Computed values

With DFT (PBE), we obtain for chalcopyrite CuAlSe2 (I-42d, tetragonal) a directional harmonic mean hole mass ⟨1/mh*⟩⁻¹ of 0.334 m_e.